First-principles data

Task: estimate the HSE06-D3(BJ)//r2SCAN+rVV10 result for H2 adsorbed on a full inhibitor layer of bis(dimethylamino)dimethylsilane (bound by SiMe2(NMe2)2 + H* → SiC4H12N* + C2H7N; 2.1 per nm²) on a-SiO2 with a surface OH coverage of 4.1 per nm² (1.45 nm² cell) (remark: r2SCAN+rVV10 missed its lab check on layers' densities and losses; one patch of a glass that a learned potential made; the slab has a lower form).
Answer: non-dissociative adsorption energy (negative if bound) -0.09 eV